DFT results

| formula | symmetry | system | theory | near-Fermi-level density of states (DOS, window half-width ≈ 0.4 eV) [states/eV per atom] |
|---|---|---|---|---|
| hexagonal Ag₃LaPt₂ | P6/mmm | neutral lanthanum vacancy (VLa), periodic cell with 36 atoms | DFT-HSE06 | 0.270 |
| cubic AlNbRu₂ | Fm3̄m | - | DFT-HSE06 | 0.021 |
| orthorhombic Au₁₄InPd | Amm2 | neutral gold vacancy (VAu) (site 1 of 7), periodic cell with 32 atoms | DFT-r2SCAN | 0.269 |
| CaY2HfAs4 | P2/m | Bi substituting for Ca, 1 in 4 | DFT-r2SCAN | 0.127 |